r²SCAN+rVV10 predicts that ordered WS₁.₅Se₀.₅ (Pmn2₁) has a computed E_g of 0.9 eV.